Simulation summary

gaseous ZrF4(OMe2), name: (dimethyl ether)tetrafluorozirconium by ωB97M-V without VV10//ωB97X-D3(BJ) (remark: not checked against measurements) -> isotropic static electronic polarizability 9.98 Å³
gaseous PbS2, name: lead disulfide by ωB97M-V without VV10//ωB97X-D3(BJ) (remark: not checked against measurements) -> isotropic static electronic polarizability 13.4 Å³